formula  symmetry  theory  remark  excess enthalpy over a mechanical mixture of Amm2 Ru₂AgCu₃ and Amm2 Ru₂AgNi₃ [meV/atom]
NiCu₅Ag₂Ru₄  Cm, No. 8  r²SCAN  doubtful: it includes the strain energy of another functional's geometry  9.588